Calculated properties

We ran HSE06-D3(BJ)//r²SCAN+rVV10 on the reaction O-H* + SiMe2(nOct)(NMe2) → O-SiMe2(nOct)* + HNMe2 (SiMe2(nOct)(NMe2) = (dimethylamino)dimethyl(octyl)silane) on a-HfO2 (6.7 OH/nm²) (simulation cell cross-section 2.39 nm²) (remark: r2SCAN+rVV10 missed its lab check on barriers; a lower path may exist; one patch of a glass that a learned potential made) and found that its transition-state energy (relative to the separated reactants) is -0.42 eV.
We ran transition-state theory on optB88-vdW//r²SCAN+rVV10 on the reaction MoCl5 → MoCl4* + Cl* at a full inhibitor layer of benzenethiol (bound by PhSH → C6H5S* + ½ H2; 2.8 per nm²) on clean (100) surface of TiN (at a gas pressure of 10 Pa, in a 1.78 nm² simulation cell) (remark: not checked against measurements; a lower path may exist; from a constrained structure, not a true saddle; the inhibitors move aside, over an unknown barrier; the rate leaves out the wait in a deeper state, so may be far too fast; the top may be a constrained point on the way into the layer; with estimated vibrations) and found that its Arrhenius activation energy of the reaction from the adsorbed state (400 °C) is 2.09 eV, its log10 of the rate constant of the reaction from the adsorbed state in s⁻¹ (400 °C) is -1.1, its log10 of the reverse rate constant in s⁻¹ (400 °C) is -1.3 and its log10 of the reaction probability per collision (400 °C) is -0.4.
We ran transition-state theory on rev-vdW-DF2//r²SCAN+rVV10 on the reaction ZrCl4 → ZrCl3* + Cl* at a full inhibitor layer of butanethiol (bound by BuSH → C4H9S* + ½ H2; 6.1 per nm²) on clean W(110) surface (at a gas pressure of 10 Pa, in a 1.48 nm² simulation cell) (remark: not checked against measurements; from a constrained structure, not a true saddle; the top may be a constrained point on the way into the layer; with estimated vibrations) and found that its Arrhenius activation energy of the reaction from the adsorbed state (250 °C) is 4.07 eV, its log10 of the rate constant of the reaction from the adsorbed state in s⁻¹ (250 °C) is -27.1 and its log10 of the reaction probability per collision (250 °C) is -41.1.
When the reaction O-H* + CoCp(CO)2 → O-Co(CO)2* + CpH (CoCp(CO)2 = dicarbonyl(cyclopentadienyl)cobalt) at a full inhibitor layer of acetic acid (bound by AcOH + OH* → C2H3O2* + H2O; 3.4 per nm²), less one molecule per cell, on a-SiO2 (4.1 OH/nm²) (at a gas pressure of 10 Pa, in a 1.45 nm² simulation cell) is calculated with transition-state theory on rev-vdW-DF2//r²SCAN+rVV10 (remark: not checked against measurements; one patch of a glass that a learned potential made; the slab has a lower form; with estimated vibrations), the log10 of the net rate per site in s⁻¹, ignoring competing reactions (150 °C) is -17.6, the log10 of the net rate per site in s⁻¹, ignoring competing reactions (250 °C) is -14.3 and the log10 of the net rate per site in s⁻¹, ignoring competing reactions (350 °C) is -12.1.